Relaxed structures from a DFT study of O at the Σ5 (001) twist grain boundary in fcc Rh

They can include metastable forms and reference structures, such as a clean host or a free molecule. Learned potentials proposed many of the starting structures, and made any amorphous part.

A periodic cell (ORh150), relaxed in r2SCAN with the first 20 atoms held:
151
Lattice="6.0093 6.0093 0 -6.0093 6.0093 0 -1.7949 2.9904 29.013" pbc="T T T"
Rh 1.199 3.612 0.053
Rh 1.199 9.621 0.053
Rh -1.803 6.61 1.849
Rh 4.206 6.611 1.849
Rh 0.623 1.818 2.097
Rh -0.586 4.186 2.097
Rh -4.228 5.393 2.096
Rh 1.781 5.392 2.096
Rh 0.623 7.827 2.097
Rh -3.02 9.035 2.098
Rh 2.989 9.035 2.098
Rh -0.586 10.195 2.097
Rh -1.814 4.178 28.816
Rh -4.18 5.386 28.814
Rh -3.021 7.82 28.818
Rh 2.988 7.82 28.818
Rh -5.389 9.029 28.817
Rh 0.62 9.029 28.817
Rh -1.814 10.187 28.816
Rh -4.18 11.394 28.814
Rh -1.207 2.391 3.909
Rh 1.203 3.604 3.948
Rh -2.4 4.823 3.911
Rh 3.609 4.822 3.91
Rh -0.013 6.011 3.912
Rh -3.594 7.207 3.909
Rh 2.415 7.206 3.91
Rh -1.205 8.401 3.909
Rh 1.203 9.616 3.948
Rh -0.013 12.022 3.91
Rh 0.601 1.794 5.819
Rh -0.607 4.207 5.816
Rh -4.205 5.417 5.821
Rh 1.806 5.415 5.821
Rh -1.803 6.611 5.818
Rh 4.208 6.609 5.818
Rh 0.6 7.805 5.817
Rh -2.998 9.013 5.818
Rh 3.012 9.012 5.817
Rh -0.609 10.219 5.816
Rh -1.192 2.399 7.708
Rh 1.199 3.604 7.722
Rh -2.413 4.8 7.708
Rh 0.003 6.012 7.709
Rh -3.602 7.219 7.72
Rh 2.411 7.216 7.714
Rh -1.198 8.418 7.708
Rh 1.194 9.617 7.716
Rh -2.41 10.814 7.714
Rh 0 12.017 7.715
Rh -0.595 4.222 9.599
Rh -4.21 5.408 9.614
Rh 1.805 5.411 9.614
Rh -1.81 6.595 9.593
Rh 4.207 6.599 9.618
Rh -5.404 7.813 9.62
Rh 0.6 7.812 9.596
Rh -3.009 9.015 9.62
Rh 3.006 9.015 9.597
Rh -0.602 10.229 9.623
Rh -1.203 2.433 11.46
Rh 1.209 3.627 11.525
Rh -2.413 4.82 11.511
Rh 0.012 6 11.511
Rh -3.612 7.19 11.523
Rh 2.396 7.206 11.505
Rh -1.203 8.383 11.459
Rh 1.212 9.618 11.506
Rh -2.417 10.82 11.535
Rh 0.017 12.018 11.535
Rh 4.186 6.807 13.319
Rh 0.609 7.785 13.343
Rh 2.999 9.042 13.341
Rh -0.579 10.018 13.317
Rh -0.628 4.2 13.353
Rh -1.778 6.62 13.351
Rh -5.416 7.863 13.358
Rh -2.995 8.966 13.355
Rh -4.167 5.435 13.585
Rh 1.765 5.382 13.586
O -1.196 11.417 14.509
Rh -1.17 2.437 15.43
Rh -1.223 8.365 15.428
Rh 0.015 4.825 15.67
Rh -2.406 5.972 15.668
Rh 3.413 6.021 15.703
Rh -4.752 7.195 15.66
Rh 1.179 7.209 15.674
Rh -3.649 9.615 15.663
Rh 2.435 9.6 15.677
Rh 0.2 10.792 15.703
Rh -1.787 4.185 17.507
Rh -0.606 6.614 17.507
Rh -2.978 7.81 17.494
Rh 3.014 7.813 17.513
Rh -5.422 8.999 17.496
Rh 0.602 8.996 17.511
Rh -1.796 10.19 17.483
Rh -0.598 12.628 17.483
Rh -4.172 5.4 17.558
Rh 1.779 5.4 17.559
Rh -1.197 2.392 19.407
Rh -0.012 4.793 19.422
Rh -2.383 6.008 19.422
Rh -4.801 7.207 19.402
Rh 1.206 7.202 19.425
Rh -1.193 8.407 19.407
Rh -3.601 9.601 19.4
Rh 2.41 9.607 19.423
Rh -0.008 10.809 19.397
Rh -2.386 12.011 19.397
Rh -1.805 4.195 21.308
Rh -4.206 5.404 21.308
Rh 1.813 5.398 21.308
Rh -0.588 6.605 21.313
Rh -3.001 7.8 21.298
Rh 3.012 7.796 21.304
Rh -5.402 9.008 21.297
Rh 0.604 9.012 21.304
Rh -1.801 10.208 21.302
Rh -0.591 12.612 21.306
Rh 0.011 4.798 23.202
Rh -2.399 5.996 23.202
Rh -4.804 7.21 23.201
Rh 1.207 7.209 23.202
Rh -7.211 8.404 23.198
Rh -1.204 8.406 23.198
Rh -3.6 9.606 23.198
Rh 2.408 9.606 23.199
Rh 0.01 10.81 23.202
Rh -2.397 12.004 23.202
Rh -1.788 4.199 25.095
Rh -4.204 5.408 25.095
Rh -0.598 6.603 25.091
Rh -2.999 7.797 25.094
Rh 3.012 7.797 25.094
Rh -5.411 9.004 25.096
Rh 0.597 9.004 25.096
Rh -1.789 10.209 25.096
Rh -4.204 11.419 25.095
Rh -0.597 12.612 25.093
Rh 0.001 4.814 27.005
Rh -2.386 6.006 27.003
Rh -4.817 7.199 27.004
Rh 1.193 7.199 27.004
Rh -7.203 8.392 27.005
Rh -1.194 8.391 27.005
Rh -3.601 9.607 26.966
Rh 2.408 9.607 26.965
Rh 0.001 10.824 27.005
Rh -2.386 12.016 27.003

A periodic cell (ORh150), relaxed in r2SCAN with the first 20 atoms held:
151
Lattice="6.0093 6.0093 0 -6.0093 6.0093 0 -1.7949 2.9904 29.013" pbc="T T T"
Rh 1.199 3.612 0.053
Rh 1.199 9.621 0.053
Rh -1.803 6.61 1.849
Rh 4.206 6.611 1.849
Rh 0.623 1.818 2.097
Rh -0.586 4.186 2.097
Rh -4.228 5.393 2.096
Rh 1.781 5.392 2.096
Rh 0.623 7.827 2.097
Rh -3.02 9.035 2.098
Rh 2.989 9.035 2.098
Rh -0.586 10.195 2.097
Rh -1.814 4.178 28.816
Rh -4.18 5.386 28.814
Rh -3.021 7.82 28.818
Rh 2.988 7.82 28.818
Rh -5.389 9.029 28.817
Rh 0.62 9.029 28.817
Rh -1.814 10.187 28.816
Rh -4.18 11.394 28.814
Rh -1.205 2.389 3.908
Rh 1.204 3.606 3.948
Rh -2.399 4.821 3.909
Rh 3.61 4.822 3.91
Rh -0.013 6.013 3.909
Rh -3.594 7.206 3.91
Rh 2.414 7.205 3.911
Rh -1.206 8.4 3.908
Rh 1.204 9.616 3.948
Rh -0.012 12.021 3.91
Rh 0.602 1.796 5.817
Rh -0.607 4.209 5.818
Rh -4.202 5.416 5.821
Rh 1.805 5.415 5.821
Rh -1.802 6.608 5.819
Rh 4.208 6.609 5.818
Rh 0.599 7.803 5.817
Rh -2.997 9.01 5.816
Rh 3.014 9.012 5.816
Rh -0.608 10.217 5.817
Rh -1.189 2.406 7.709
Rh 1.198 3.606 7.718
Rh -2.407 4.805 7.718
Rh -0.001 6.006 7.719
Rh -3.599 7.217 7.715
Rh 2.413 7.213 7.709
Rh -1.199 8.409 7.708
Rh 1.195 9.618 7.711
Rh -2.411 10.81 7.713
Rh 0.002 12.02 7.713
Rh -0.601 4.211 9.62
Rh -4.207 5.412 9.614
Rh 1.806 5.406 9.615
Rh -1.802 6.605 9.615
Rh 4.207 6.611 9.592
Rh -5.395 7.812 9.623
Rh 0.618 7.805 9.598
Rh -3.016 9.014 9.623
Rh 2.99 9.021 9.598
Rh -0.6 10.214 9.596
Rh -1.231 2.403 11.459
Rh 1.206 3.621 11.537
Rh -2.42 4.814 11.523
Rh 0.022 6.005 11.524
Rh -3.607 7.194 11.534
Rh 2.395 7.197 11.511
Rh -1.171 8.412 11.459
Rh 1.215 9.627 11.512
Rh -2.404 10.826 11.506
Rh 0.005 12.011 11.505
Rh 4.18 6.604 13.344
Rh -5.605 7.793 13.318
Rh -2.804 9.032 13.318
Rh 3.017 8.986 13.35
Rh -0.571 10.223 13.342
Rh -0.646 4.199 13.355
Rh -1.755 6.618 13.355
Rh 0.593 7.84 13.352
Rh -4.177 5.365 13.586
Rh 1.778 5.446 13.588
O -4.202 8.406 14.51
Rh -1.237 2.42 15.432
Rh -1.16 8.377 15.433
Rh 0.013 4.847 15.664
Rh -2.406 5.951 15.661
Rh -4.823 7.003 15.697
Rh 1.234 7.192 15.664
Rh 2.38 9.615 15.666
Rh -3.582 9.803 15.701
Rh -0.002 10.78 15.677
Rh -2.393 12.035 15.675
Rh -1.792 4.175 17.494
Rh -0.602 6.622 17.494
Rh -2.983 7.805 17.483
Rh 3.022 7.813 17.507
Rh -5.42 9.002 17.483
Rh 0.595 8.994 17.507
Rh -1.789 10.202 17.513
Rh -0.605 12.614 17.512
Rh -4.201 5.37 17.559
Rh 1.807 5.429 17.56
Rh -1.193 2.392 19.407
Rh -0.002 4.798 19.4
Rh -2.393 6.001 19.4
Rh -4.802 7.214 19.398
Rh 1.2 7.218 19.423
Rh -1.199 8.405 19.407
Rh -3.601 9.593 19.396
Rh 2.415 9.589 19.421
Rh 0.005 10.808 19.423
Rh -2.399 12.011 19.423
Rh -1.801 4.2 21.298
Rh -4.198 5.405 21.308
Rh 1.805 5.395 21.307
Rh -0.593 6.599 21.303
Rh -2.999 7.798 21.302
Rh 3.013 7.795 21.309
Rh -5.404 9.009 21.302
Rh 0.602 9.013 21.308
Rh -1.804 10.206 21.303
Rh -0.589 12.613 21.308
Rh 0.01 4.798 23.2
Rh -2.398 5.996 23.201
Rh -4.802 7.21 23.202
Rh 1.205 7.208 23.202
Rh -7.212 8.405 23.198
Rh -1.204 8.403 23.198
Rh -3.601 9.605 23.199
Rh 2.409 9.607 23.199
Rh 0.01 10.808 23.202
Rh -2.398 12.004 23.202
Rh -1.789 4.2 25.096
Rh -4.205 5.409 25.095
Rh -0.597 6.602 25.093
Rh -2.998 7.797 25.094
Rh 3.012 7.798 25.092
Rh -5.412 9.004 25.096
Rh 0.597 9.002 25.095
Rh -1.789 10.209 25.095
Rh -4.203 11.418 25.095
Rh -0.597 12.612 25.093
Rh 0.001 4.814 27.004
Rh -2.386 6.006 27.003
Rh -4.816 7.2 27.004
Rh 1.194 7.199 27.004
Rh -7.203 8.392 27.005
Rh -1.193 8.392 27.005
Rh -3.601 9.607 26.966
Rh 2.408 9.607 26.966
Rh 0.001 10.823 27.004
Rh -2.386 12.015 27.003

A periodic cell (ORh150), relaxed in r2SCAN with the first 20 atoms held:
151
Lattice="6.0093 6.0093 0 -6.0093 6.0093 0 -1.7949 2.9904 29.013" pbc="T T T"
Rh 1.199 3.612 0.053
Rh 1.199 9.621 0.053
Rh -1.803 6.61 1.849
Rh 4.206 6.611 1.849
Rh 0.623 1.818 2.097
Rh -0.586 4.186 2.097
Rh -4.228 5.393 2.096
Rh 1.781 5.392 2.096
Rh 0.623 7.827 2.097
Rh -3.02 9.035 2.098
Rh 2.989 9.035 2.098
Rh -0.586 10.195 2.097
Rh -1.814 4.178 28.816
Rh -4.18 5.386 28.814
Rh -3.021 7.82 28.818
Rh 2.988 7.82 28.818
Rh -5.389 9.029 28.817
Rh 0.62 9.029 28.817
Rh -1.814 10.187 28.816
Rh -4.18 11.394 28.814
Rh -1.218 2.387 3.908
Rh 1.192 3.604 3.947
Rh -2.411 4.819 3.91
Rh 3.598 4.819 3.909
Rh -0.026 6.01 3.907
Rh -3.608 7.204 3.91
Rh 2.402 7.204 3.911
Rh -1.219 8.397 3.906
Rh 1.191 9.613 3.946
Rh -0.025 12.02 3.909
Rh 0.575 1.792 5.817
Rh -0.631 4.205 5.816
Rh -4.229 5.411 5.819
Rh 1.782 5.412 5.819
Rh -1.826 6.604 5.817
Rh 4.183 6.604 5.816
Rh 0.574 7.798 5.815
Rh -3.021 9.006 5.816
Rh 2.988 9.007 5.815
Rh -0.634 10.211 5.814
Rh -1.228 2.395 7.706
Rh 1.165 3.605 7.712
Rh -2.447 4.801 7.707
Rh -0.033 6.005 7.719
Rh -3.635 7.212 7.712
Rh 2.374 7.208 7.716
Rh -1.233 8.404 7.709
Rh 1.157 9.601 7.708
Rh -2.446 10.805 7.712
Rh -0.037 12.007 7.708
Rh -0.653 4.208 9.602
Rh -4.255 5.383 9.588
Rh 1.753 5.4 9.617
Rh -1.849 6.596 9.614
Rh 4.155 6.596 9.602
Rh -5.452 7.802 9.595
Rh 0.565 7.807 9.617
Rh -3.056 9.01 9.618
Rh 2.958 9.01 9.599
Rh -0.651 10.207 9.613
Rh -1.273 2.396 11.475
Rh 1.114 3.601 11.491
Rh -2.462 4.801 11.523
Rh -0.039 6.002 11.524
Rh -3.68 7.153 11.475
Rh 2.351 7.193 11.522
Rh -1.253 8.412 11.497
Rh 1.169 9.623 11.517
Rh -2.477 10.814 11.53
Rh -0.049 12.01 11.477
Rh -1.816 6.619 13.338
Rh 4.145 6.621 13.348
Rh -5.536 7.781 13.335
Rh -3.235 8.87 13.259
Rh -0.523 10.311 13.342
Rh -0.682 4.177 13.368
Rh 0.548 7.828 13.351
Rh 2.967 8.983 13.358
Rh -4.185 5.431 13.618
Rh 1.712 5.42 13.572
O -1.972 9.585 14.512
Rh -1.152 2.421 15.403
Rh -4.708 7.238 15.636
Rh -1.002 8.274 15.573
Rh 0.062 4.847 15.656
Rh -2.358 5.979 15.673
Rh 1.339 7.196 15.651
Rh 2.461 9.638 15.683
Rh -3.61 9.722 15.686
Rh 0.14 10.883 15.689
Rh -2.32 12.065 15.712
Rh -1.726 4.2 17.503
Rh -4.131 5.427 17.536
Rh -0.525 6.617 17.517
Rh -2.927 7.823 17.501
Rh 3.091 7.836 17.511
Rh -5.344 9.034 17.482
Rh 0.678 9.018 17.521
Rh -1.716 10.227 17.52
Rh -0.523 12.663 17.498
Rh 1.865 5.429 17.553
Rh -1.143 2.414 19.422
Rh 0.058 4.796 19.425
Rh -2.33 6.019 19.408
Rh -4.753 7.234 19.406
Rh 1.26 7.223 19.422
Rh -1.137 8.422 19.412
Rh -3.541 9.614 19.406
Rh 2.467 9.618 19.412
Rh 0.06 10.829 19.413
Rh -2.333 12.033 19.41
Rh -1.757 4.215 21.308
Rh -4.156 5.42 21.304
Rh 1.855 5.412 21.308
Rh -0.543 6.616 21.311
Rh -2.95 7.811 21.305
Rh 3.052 7.813 21.307
Rh -5.355 9.018 21.311
Rh 0.648 9.028 21.308
Rh -1.758 10.222 21.304
Rh -0.546 12.625 21.309
Rh 0.047 4.81 23.204
Rh -2.363 6.007 23.204
Rh -4.768 7.221 23.202
Rh 1.243 7.222 23.202
Rh -7.179 8.415 23.2
Rh -1.167 8.415 23.199
Rh -3.564 9.615 23.202
Rh 2.441 9.621 23.201
Rh 0.043 10.821 23.204
Rh -2.364 12.015 23.204
Rh -1.766 4.208 25.096
Rh -4.18 5.416 25.098
Rh -0.573 6.61 25.094
Rh -2.974 7.804 25.095
Rh 3.035 7.805 25.094
Rh -5.389 9.011 25.096
Rh 0.621 9.011 25.096
Rh -1.766 10.217 25.098
Rh -4.18 11.425 25.096
Rh -0.573 12.62 25.095
Rh 0.012 4.818 27.005
Rh -2.374 6.01 27.005
Rh -4.804 7.203 27.004
Rh 1.205 7.203 27.004
Rh -7.191 8.396 27.006
Rh -1.182 8.396 27.005
Rh -3.589 9.611 26.966
Rh 2.42 9.61 26.968
Rh 0.013 10.827 27.005
Rh -2.374 12.02 27.005

A periodic cell (ORh150), relaxed in r2SCAN with the first 20 atoms held:
151
Lattice="6.0093 6.0093 0 -6.0093 6.0093 0 -1.7949 2.9904 29.013" pbc="T T T"
Rh 1.199 3.612 0.053
Rh 1.199 9.621 0.053
Rh -1.803 6.61 1.849
Rh 4.206 6.611 1.849
Rh 0.623 1.818 2.097
Rh -0.586 4.186 2.097
Rh -4.228 5.393 2.096
Rh 1.781 5.392 2.096
Rh 0.623 7.827 2.097
Rh -3.02 9.035 2.098
Rh 2.989 9.035 2.098
Rh -0.586 10.195 2.097
Rh -1.814 4.178 28.816
Rh -4.18 5.386 28.814
Rh -3.021 7.82 28.818
Rh 2.988 7.82 28.818
Rh -5.389 9.029 28.817
Rh 0.62 9.029 28.817
Rh -1.814 10.187 28.816
Rh -4.18 11.394 28.814
Rh -1.217 2.394 3.908
Rh 1.191 3.61 3.947
Rh -2.411 4.825 3.91
Rh 3.598 4.824 3.909
Rh -0.025 6.015 3.909
Rh -3.606 7.21 3.911
Rh 2.403 7.209 3.909
Rh -1.217 8.403 3.906
Rh 1.192 9.618 3.947
Rh -0.025 12.025 3.909
Rh 0.575 1.801 5.816
Rh -0.633 4.217 5.817
Rh -4.226 5.422 5.82
Rh 1.781 5.421 5.82
Rh -1.824 6.619 5.817
Rh 4.182 6.614 5.815
Rh 0.578 7.812 5.815
Rh -3.02 9.018 5.816
Rh 2.99 9.017 5.815
Rh -0.632 10.224 5.816
Rh -1.231 2.411 7.709
Rh 1.161 3.616 7.714
Rh -2.44 4.812 7.709
Rh -0.031 6.022 7.71
Rh -3.633 7.229 7.711
Rh 2.377 7.226 7.713
Rh -1.229 8.427 7.713
Rh 1.164 9.624 7.716
Rh -2.448 10.82 7.712
Rh -0.037 12.021 7.706
Rh -0.643 4.222 9.6
Rh -4.248 5.424 9.6
Rh 1.756 5.423 9.611
Rh -1.849 6.617 9.602
Rh 4.159 6.613 9.609
Rh -5.451 7.804 9.595
Rh 0.557 7.827 9.608
Rh -3.06 9.028 9.612
Rh 2.951 9.031 9.611
Rh -0.64 10.243 9.617
Rh -1.249 2.427 11.465
Rh 1.143 3.614 11.502
Rh -2.471 4.834 11.508
Rh -0.061 6.019 11.497
Rh -3.666 7.209 11.513
Rh 2.334 7.226 11.499
Rh -1.262 8.435 11.482
Rh 1.143 9.66 11.521
Rh -2.462 10.832 11.518
Rh -0.046 12.045 11.536
Rh -1.847 6.637 13.337
Rh 4.232 6.722 13.337
Rh 0.478 7.881 13.332
Rh -3.033 8.99 13.346
Rh 2.94 9.064 13.309
Rh -0.72 4.195 13.366
Rh 1.615 5.275 13.441
Rh -5.451 7.855 13.364
Rh -0.681 10.247 13.378
Rh -4.241 5.43 13.611
O 2.593 6.578 14.505
Rh -1.096 2.408 15.444
Rh -1.21 8.426 15.396
Rh -4.712 7.17 15.65
Rh 0.07 4.813 15.67
Rh -2.35 5.965 15.659
Rh 1.141 7.294 15.677
Rh -3.581 9.613 15.682
Rh 2.476 9.614 15.673
Rh 0.141 10.774 15.685
Rh -2.162 11.861 15.76
Rh -1.736 4.178 17.496
Rh -4.123 5.391 17.543
Rh 1.866 5.397 17.523
Rh -0.553 6.608 17.503
Rh -2.93 7.794 17.496
Rh 3.095 7.798 17.49
Rh -5.356 8.994 17.495
Rh 0.664 8.991 17.542
Rh -1.714 10.146 17.542
Rh -0.499 12.606 17.528
Rh -1.137 2.383 19.406
Rh 0.047 4.792 19.404
Rh -2.343 5.996 19.422
Rh -4.743 7.2 19.419
Rh 1.264 7.191 19.41
Rh -1.139 8.376 19.434
Rh -3.545 9.589 19.402
Rh 2.469 9.59 19.413
Rh 0.056 10.797 19.424
Rh -2.338 12.005 19.403
Rh -1.758 4.187 21.302
Rh -4.16 5.391 21.311
Rh 1.855 5.389 21.308
Rh -0.543 6.586 21.317
Rh -2.954 7.794 21.309
Rh 3.054 7.789 21.304
Rh -5.361 9.005 21.299
Rh 0.651 8.998 21.309
Rh -1.759 10.2 21.306
Rh -0.551 12.608 21.314
Rh 0.045 4.792 23.204
Rh -2.365 5.988 23.205
Rh -4.771 7.204 23.203
Rh 1.242 7.2 23.205
Rh -7.18 8.399 23.201
Rh -1.169 8.398 23.201
Rh -3.568 9.599 23.201
Rh 2.442 9.598 23.202
Rh 0.044 10.804 23.202
Rh -2.365 11.998 23.203
Rh -1.766 4.195 25.097
Rh -4.181 5.404 25.096
Rh -0.574 6.598 25.095
Rh -2.975 7.793 25.094
Rh 3.034 7.792 25.096
Rh -5.39 8.999 25.098
Rh 0.62 8.999 25.096
Rh -1.766 10.205 25.097
Rh -4.18 11.413 25.098
Rh -0.575 12.607 25.094
Rh 0.012 4.811 27.005
Rh -2.375 6.005 27.005
Rh -4.804 7.197 27.004
Rh 1.204 7.198 27.004
Rh -7.192 8.39 27.007
Rh -1.182 8.389 27.006
Rh -3.59 9.604 26.967
Rh 2.419 9.606 26.966
Rh 0.012 10.821 27.005
Rh -2.374 12.013 27.004

A periodic cell (ORh150), relaxed in r2SCAN with the first 20 atoms held:
151
Lattice="6.0093 6.0093 0 -6.0093 6.0093 0 -1.7949 2.9904 29.013" pbc="T T T"
Rh 1.199 3.612 0.053
Rh 1.199 9.621 0.053
Rh -1.803 6.61 1.849
Rh 4.206 6.611 1.849
Rh 0.623 1.818 2.097
Rh -0.586 4.186 2.097
Rh -4.228 5.393 2.096
Rh 1.781 5.392 2.096
Rh 0.623 7.827 2.097
Rh -3.02 9.035 2.098
Rh 2.989 9.035 2.098
Rh -0.586 10.195 2.097
Rh -1.814 4.178 28.816
Rh -4.18 5.386 28.814
Rh -3.021 7.82 28.818
Rh 2.988 7.82 28.818
Rh -5.389 9.029 28.817
Rh 0.62 9.029 28.817
Rh -1.814 10.187 28.816
Rh -4.18 11.394 28.814
Rh -1.194 2.394 3.908
Rh 1.215 3.609 3.948
Rh -2.389 4.824 3.91
Rh 3.62 4.826 3.908
Rh -0.001 6.015 3.91
Rh -3.582 7.209 3.908
Rh 2.427 7.21 3.909
Rh -1.194 8.404 3.907
Rh 1.216 9.618 3.947
Rh -0.001 12.024 3.911
Rh 0.624 1.801 5.816
Rh -0.585 4.215 5.816
Rh -4.179 5.422 5.82
Rh 1.828 5.42 5.819
Rh -1.777 6.618 5.816
Rh 4.229 6.614 5.818
Rh 0.624 7.811 5.817
Rh -2.973 9.019 5.814
Rh 3.037 9.016 5.817
Rh -0.586 10.225 5.816
Rh -1.164 2.413 7.706
Rh 1.232 3.617 7.718
Rh -2.374 4.815 7.708
Rh 0.035 6.018 7.713
Rh -3.561 7.233 7.707
Rh 2.44 7.22 7.71
Rh -1.158 8.424 7.709
Rh 1.231 9.623 7.714
Rh -2.377 10.817 7.719
Rh 0.036 12.022 7.709
Rh -0.55 4.224 9.607
Rh -4.159 5.438 9.589
Rh 1.852 5.421 9.616
Rh -1.755 6.622 9.608
Rh 4.257 6.612 9.598
Rh -5.362 7.818 9.599
Rh 0.652 7.819 9.618
Rh -2.97 9.022 9.618
Rh 3.048 9.027 9.596
Rh -0.556 10.232 9.619
Rh -1.134 2.413 11.475
Rh 1.256 3.625 11.524
Rh -2.353 4.822 11.478
Rh 0.075 6.018 11.53
Rh -3.571 7.205 11.516
Rh 2.491 7.217 11.489
Rh -1.152 8.416 11.497
Rh 1.277 9.675 11.478
Rh -2.363 10.83 11.524
Rh 0.061 12.031 11.524
Rh -0.54 4.199 13.347
Rh -1.88 6.52 13.343
Rh 0.832 7.96 13.262
Rh -2.948 9.002 13.35
Rh 3.134 9.049 13.335
Rh -0.588 10.211 13.337
Rh 4.285 6.643 13.367
Rh -5.37 7.848 13.362
Rh -4.228 5.387 13.619
Rh 1.895 5.394 13.572
O -0.423 7.23 14.513
Rh -1.246 2.372 15.404
Rh -1.398 8.534 15.577
Rh 2.31 9.573 15.639
Rh -0.077 4.747 15.712
Rh -2.537 5.927 15.688
Rh 1.214 7.089 15.684
Rh -4.86 7.172 15.681
Rh -3.738 9.614 15.653
Rh -0.038 10.83 15.675
Rh -2.457 11.964 15.655
Rh -1.874 4.148 17.499
Rh -4.275 5.374 17.537
Rh -0.681 6.583 17.521
Rh -3.075 7.792 17.521
Rh 2.949 7.776 17.482
Rh -5.487 8.975 17.512
Rh 0.531 8.988 17.503
Rh -1.872 10.194 17.517
Rh -0.671 12.61 17.503
Rh 1.746 5.373 17.553
Rh -1.251 2.377 19.423
Rh -0.064 4.779 19.41
Rh -2.457 5.983 19.413
Rh -4.863 7.193 19.415
Rh 1.145 7.197 19.408
Rh -1.257 8.388 19.412
Rh -3.656 9.587 19.42
Rh 2.356 9.575 19.404
Rh -0.068 10.793 19.409
Rh -2.455 12.016 19.425
Rh -1.849 4.187 21.305
Rh -4.249 5.383 21.305
Rh 1.759 5.39 21.308
Rh -0.637 6.59 21.309
Rh -3.045 7.782 21.309
Rh 2.959 7.792 21.312
Rh -5.449 8.998 21.308
Rh 0.553 8.999 21.305
Rh -1.853 10.196 21.306
Rh -0.639 12.596 21.312
Rh -0.026 4.79 23.204
Rh -2.433 5.985 23.204
Rh -4.838 7.197 23.204
Rh 1.168 7.202 23.205
Rh -7.248 8.395 23.2
Rh -1.241 8.395 23.199
Rh -3.639 9.595 23.2
Rh 2.372 9.596 23.2
Rh -0.027 10.799 23.204
Rh -2.436 11.996 23.204
Rh -1.814 4.194 25.096
Rh -4.229 5.402 25.098
Rh -0.622 6.597 25.095
Rh -3.023 7.791 25.095
Rh 2.985 7.791 25.095
Rh -5.436 8.996 25.096
Rh 0.572 8.998 25.098
Rh -1.815 10.202 25.097
Rh -4.229 11.412 25.096
Rh -0.622 12.605 25.094
Rh -0.011 4.81 27.005
Rh -2.399 6.003 27.003
Rh -4.831 7.197 27.007
Rh 1.179 7.196 27.006
Rh -7.216 8.388 27.006
Rh -1.206 8.388 27.006
Rh -3.613 9.604 26.967
Rh 2.397 9.604 26.967
Rh -0.011 10.82 27.005
Rh -2.4 12.012 27.003
